DFT results

## monoclinic Au4BaAs2 (100) (C2/m), 12.0 Å film
HISS results
density of states within about 0.2 eV of the Fermi level: 0.086 states/eV per atom

## CoAu8 (I4/mmm)
PBEsol results
remark: not the ground state; doubtful
density of states within about 0.2 eV of the Fermi level: 0.840 states/eV per atom
spin polarisation near the Fermi level: -68.73 %
largest spin moment on one atom: 1.798 μB

## thorium monoselenide, (110)-oriented film, about 10 Å thick, with Y for the outermost Th
r2SCAN results
density of states within about 0.2 eV of the Fermi level: 0.601 states/eV per atom

## orthorhombic NiRu2 (001) (Cmcm), 6.3 Å film
HSE06 results
density of states within about 0.2 eV of the Fermi level: 0.794 states/eV per atom

## orthorhombic Ga2Pd3Mg3 (001) (Cmcm), 13.1 Å film
PBEsol results
density of states within about 0.2 eV of the Fermi level: 0.354 states/eV per atom

## MoVSeTe3 (C2/m), sheet, 3 layers
r2SCAN+rVV10 results
density of states within about 0.2 eV of the Fermi level: 0.623 states/eV per atom

## orthorhombic ScTeSe (010) (Cmcm), 21.7 Å film
r2SCAN results
remark: doubtful
density of states within about 0.2 eV of the Fermi level: 0.575 states/eV per atom

## orthorhombic Ni3CoSi4 (010) (Pmc2_1), 11.3 Å film
r2SCAN results
density of states within about 0.2 eV of the Fermi level: 0.351 states/eV per atom

## rhombohedral In4CuPd2 (R-3m)
r2SCAN results
density of states within about 0.2 eV of the Fermi level: 0.403 states/eV per atom

## orthorhombic AlWO4 (100) (Cmmm), 6.3 Å film
r2SCAN+SOC results
density of states within about 0.2 eV of the Fermi level: 0.133 states/eV per atom

## tetragonal ZnPt4Sc5 (101) (P4/mmm), 13.0 Å film
mBEEF results
density of states within about 0.2 eV of the Fermi level: 0.597 states/eV per atom

## orthorhombic iridium monosilicide
r2SCAN+D3(BJ) results
density of states within about 0.2 eV of the Fermi level: 0.411 states/eV per atom